When hafnium(IV) fluoride (HfF₄) (P4₂/m) is calculated with r2SCAN, the stiffness coefficient c11 is 266 GPa, the stiffness coefficient c12 is 46.8 GPa, the stiffness coefficient c13 is 18.0 GPa, the stiffness coefficient c33 is 329 GPa, the stiffness coefficient c44 is 27.7 GPa and the stiffness coefficient c66 is 76.2 GPa.
We ran r2SCAN on Ir1 Mn2 (Pnma) and found that its bandgap calculated with spin–orbit coupling (SOC) is 0.00 eV.